{"formula": "monoclinic Fe2P2O7", "sg": "C2/m", "xc": "HSE06", "remark": "doubtful: the run may have ended in a false, metastable or unconverged electronic or spin state", "calculated E_gap [eV]": 0.89}
{"formula": "SrBi2HfS4O2", "sg": "P1", "xc": "HSE06", "calculated E_gap [eV]": 2.57}
{"formula": "LiRhS2", "sg": "P-3m1", "xc": "AM05", "calculated E_gap [eV]": 0.82}
{"formula": "rhombohedral Ta4Mo3 (0001)", "sg": "R-3m", "case": "13.1 Å thin film", "xc": "HSE03", "calculated E_gap [eV]": 0.00}
{"formula": "tetragonal Ta5Fe (101)", "sg": "P4/mmm", "case": "6.0 Å thin film", "xc": "HSE06", "calculated E_gap [eV]": 0.00}
{"formula": "TiVGe", "sg": "I4/mmm", "case": "(001) surface, 20.8 Å film", "xc": "HSE06", "calculated E_gap [eV]": 0.00}
{"formula": "A-type Y2O3 (10-11)", "sg": "P-3m1", "case": "22.1 Å thin film", "measured": "bulk Y2O3 (Ia-3): band gap 5.6 eV (approximate)", "xc": "r²SCAN+D3(BJ)", "calculated E_gap [eV]": 0.85}
{"formula": "rhombohedral Sc2SiSe (10-10)", "sg": "R-3m", "case": "10.9 Å thin film", "xc": "HSE06", "calculated E_gap [eV]": 0.00}
{"formula": "tetragonal Y5CuGa4 (101)", "sg": "P4/mmm", "case": "6.8 Å thin film", "xc": "HSE06", "calculated E_gap [eV]": 0.00}
{"formula": "trigonal RhMn3Se8", "sg": "P-3m1", "xc": "PBEsol", "calculated E_gap [eV]": 0.00}
{"formula": "monoclinic K4TlInCl6", "sg": "C2/m", "xc": "HSE06", "calculated E_gap [eV]": 4.27}
{"formula": "Sr2TiPtO6", "sg": "I4/m", "case": "(100) surface, 8.2 Å film", "xc": "HSE06", "calculated E_gap [eV]": 1.51}
{"formula": "tetragonal V2Se", "sg": "P4/nmm", "case": "free-standing 2D crystal, 2-layer-thick film", "xc": "HSE06+D3(BJ)", "calculated E_gap [eV]": 0.00}
{"formula": "orthorhombic CoPd3PtNi4", "sg": "Fmm2", "xc": "HSE06", "calculated E_gap [eV]": 0.00}
{"formula": "Ta3NbNi12", "sg": "Immm", "xc": "r²SCAN", "calculated E_gap [eV]": 0.00}
{"formula": "monoclinic ZrVSnSe6", "sg": "Cm", "xc": "r²SCAN+D3(BJ)", "calculated E_gap [eV]": 0.00}